Simulation summary

formula, symmetry, method, result, expt.
KBaPb₂Hf₂TiTaS₁₂, P1, r2SCAN, calculated density 5.68 g/cm^3; decomposition energy (negative if stable) 88 meV/atom; E_coh 4.89 eV per atom, -
Gd₃Au₅O₁₂, C2/c, r2SCAN, calculated density 10.20 g/cm^3; decomposition energy (negative if stable) 14 meV/atom; E_coh 4.72 eV per atom, -
Ga₃AlO₆, R-3, r2SCAN, calculated density 5.87 g/cm^3; decomposition energy (negative if stable) 19 meV/atom; E_coh 5.26 eV per atom, -
Ge18Si5, I-43m, r2SCAN, calculated density 4.31 g/cm^3; E_coh 3.95 eV per atom, -
AlHfMo₃O₈, P6₃mc, r2SCAN+U, calculated density 6.62 g/cm^3; decomposition energy (negative if stable) 82 meV/atom, -
TiNbB4, Cmcm, r2SCAN, calculated density 5.73 g/cm^3; decomposition energy (negative if stable) -6 meV/atom; E_coh 6.91 eV per atom; density of states at the Fermi level 0.23 per eV per atom, -
Be6Si5O12, I-43m, PBEsol, calculated density 2.82 g/cm^3; decomposition energy (negative if stable) 45 meV/atom, -
Pt₂ThSe₄, I4₁/a, r2SCAN, calculated density 9.58 g/cm^3; decomposition energy (negative if stable) 59 meV/atom; E_coh 4.95 eV per atom, -
IrPO₄, Imma, r2SCAN, calculated density 6.37 g/cm^3; decomposition energy (negative if stable) 69 meV/atom; E_coh 5.22 eV per atom, -
Cu₂ZnBr₄, I-42m, r2SCAN+rVV10, calculated density 4.96 g/cm^3; decomposition energy (negative if stable) 25 meV/atom; E_coh 2.88 eV per atom, -
Suzuki-type Na₆MgBr₈, -, r2SCAN, calculated density 3.25 g/cm^3; decomposition energy (negative if stable) 0 meV/atom; E_coh 3.05 eV per atom, -
Ca₁₀V₆O₂₅, P-6, r2SCAN+U, calculated density 3.12 g/cm^3; decomposition energy (negative if stable) -11 meV/atom, -
Tl₂SiF₆, P-3m1, r2SCAN+rVV10, calculated density 6.87 g/cm^3; decomposition energy (negative if stable) -57 meV/atom; E_coh 4.52 eV per atom, Tl2SiF6 (Fm-3m): density = 5.72 g/cm³
CaTe₂, Pa-3, r2SCAN+rVV10, calculated density 4.61 g/cm^3; decomposition energy (negative if stable) 86 meV/atom; E_coh 3.61 eV per atom, -
Zn₇(CN₂)₆(OH)F, Imm2, r2SCAN+rVV10, calculated density 3.41 g/cm^3; decomposition energy (negative if stable) 30 meV/atom; E_coh 4.73 eV per atom, -
AgAuSiSe3, Cc, r2SCAN+rVV10, calculated density 6.49 g/cm^3; decomposition energy (negative if stable) 86 meV/atom; E_coh 3.54 eV per atom, -
Mg₄Ta₂WAu₅, P4/mmm, PBEsol, calculated density 13.08 g/cm^3; decomposition energy (negative if stable) 45 meV/atom; density of states at the Fermi level 0.40 per eV per atom, -
Mg₃Sb₂, I-42d, r2SCAN, calculated density 3.56 g/cm^3; decomposition energy (negative if stable) 6 meV/atom, Mg3Sb2 (P-3m1): density = 4.088 g/cm³ (298 K)
Pd3BH, R3c, r2SCAN, calculated density 9.76 g/cm^3; E_coh 4.36 eV per atom; density of states at the Fermi level 0.247 per eV per atom, -
MgMo₂N₃, P6₃/mmc, r2SCAN, calculated density 7.24 g/cm^3; decomposition energy (negative if stable) 52 meV/atom; density of states at the Fermi level 0.20 per eV per atom, -
Ti₆AuIn, Pm-3, r2SCAN, calculated density 7.24 g/cm^3; decomposition energy (negative if stable) 15 meV/atom; E_coh 4.52 eV per atom; density of states at the Fermi level 0.93 per eV per atom, -
LaAuO, R-3m, optB86b-vdW, calculated density 9.29 g/cm^3, -
PbMoO₄, P2₁/c, r2SCAN, calculated density 7.29 g/cm^3; decomposition energy (negative if stable) 56 meV/atom; E_coh 5.22 eV per atom, "PbMoO4 (scheelite type, I41/a): density = 6.9 g/cm³ (single crystal)"
Ho₆RuO₁₂, R-3, r2SCAN, calculated density 8.51 g/cm^3; decomposition energy (negative if stable) 14 meV/atom, -